crystal	symmetry	system	theory	remark	result	lab value
Rh₃In₅GaTe (100)	Fmm2, #42	-	r²SCAN	-	adsorption energy of whole CO2 in r2SCAN -0.26 eV	-
PtTe₂	P-3m1, #164	-	r2SCAN+rVV10	-	shear modulus 35 GPa; Young's modulus 88 GPa	-
Ti₄Ru₃ (11-20)	R-3, #148	-	r²SCAN	-	surface energy 2.53 J/m²	-
MnGa3Nb11WO36	P1	(01-1) surface	r²SCAN	-	surface energy 0.94 J/m²	-
InAlO₃	Pnma, #62	Si-for-Al substitution (Si_Al)	a hydrogen-like model (on r2SCAN+rVV10's band mass)	a hydrogen-like estimate	defect's donor level, below the conduction-band bottom 0.06 eV; defect's deepest level, from the nearer band edge 0.06 eV	-
KCoO2	P4/nmm	-	r2SCAN+U	-	calculated least direct gap 1.89 eV	-
Al₂SiO₅	Pnnm, #58	-	r²SCAN	-	energy of formation -3.21 eV per atom	formation enthalpy -2590.3 kJ/mol (andalusite, 298 K)
SbAs₃ (100)	Cm, #8	-	r2SCAN+rVV10	-	surface energy 0.25 J/m²	-
Zr3Ga	Pmma	-	r²SCAN	-	shear modulus 46 GPa; Young's modulus 119 GPa	-
Ca₄SnSe₄S	C2/m, #12	-	DD-r2SCANH with spin-orbit coupling	-	excess of the least direct gap over the band gap by DD-r2SCANH 0.28 eV	-
Ni₆IrAl₆Si₂	R3m, #160	-	r²SCAN	-	volume 12.4 Å³ per atom	-
Ag₃In₂(PO₄)₃	C2/c, #15	-	r2SCAN+rVV10	-	bulk modulus 103 GPa	-
CuW₂N₃	P-6m2, #187	-	r²SCAN	-	shear modulus 112 GPa; Young's modulus 300 GPa	-
LiSr2Mg2AlN4	P1	-	an estimate of Ce³⁺'s light (r2SCAN+U ΔSCF and a learned potential's force constants)	-	estimated Stokes shift of Ce³⁺ 0.62 eV; estimated width of each of Ce³⁺'s two emission bands at 300 K 314 meV	-
Hg₂CdZnSeS₃	Cm, #8	-	G0W0 with spin-orbit coupling	-	calculated band gap 1.21 eV	-
Cs₂LiSbBr₆	Fm-3m, #225	-	r2SCAN+rVV10	-	energy of formation -1.49 eV per atom	-
PbCdAl₂Hf₉N₆	P3m1, #156	-	GGA-PBEsol	-	density 12.07 g/cm³; energy above competing phases 25 meV/atom; states at Fermi level 0.33 per eV per atom	-
Ca₄CdO₅	I4/m, #87	-	HSEsol	-	volume 13.2 Å³ per atom	-
Ge₃Se₂S	P3m1, #156	-	the study of doping limits (r2SCAN+rVV10, against HSE06's band edges)	-	p-type doping limit above the valence-band top -0.47 eV; n-type doping limit below the conduction-band bottom 0.60 eV	-
cotunnite-type CaF₂	-	-	HSE	-	calculated band gap 10.14 eV	CaF2 (Fm-3m): band gap 12.0 eV (approximate value)
Zr₅Ge₃O₁₆ (010)	C2, #5	-	r²SCAN	-	surface energy 1.20 J/m²	-
Ag₂CdGeTe₂Se₂	C2, #5	-	r2SCANh	-	calculated band gap 0.77 eV	-
Ti₁₁IrO₂₄	C2, #5	-	r2SCAN+U	-	largest atomic moment 0.44 μB; magnetisation 0.00 T; lead of parallel spins over the best other order -10 meV per magnetic atom	-
YCuWO₆	Pna2₁, #33	-	r2SCAN+U	-	volume 11.4 Å³ per atom	-
Sr₅H₂Si₂O₈ (10-2)	P2₁/c, #14	-	r²SCAN	-	surface energy 0.79 J/m²	-
Cu₂In₂O₅ (100)	Pna2₁, #33	-	r2SCAN+U+rVV10	-	surface energy 1.63 J/m²	-
Zr₂PdPt₆Au (001)	C2/m, #12	-	GGA-PBEsol	-	work function 5.05 eV	-
Zr2AuGa	Amm2	-	r²SCAN	-	density 9.42 g/cm³; energy above competing phases 66 meV/atom; cohesive energy 5.01 eV/atom; states at Fermi level 0.82 per eV per atom	-
KNbO₂	P2₁/m, #11	-	r2SCAN+rVV10	-	share of the equilibrium shape on {0001} 37 %	-
KCuTe	P2₁3, #198	-	GGA-PBEsol	-	bulk modulus 32 GPa	-
Al₄H₆C₃(BP₄O₁₆)(PO₄)	P2₁, #4	-	HSE	-	volume 12.7 Å³ per atom	-
CaBi2O4	C2/m	-	HSE	-	calculated least direct gap 3.92 eV	-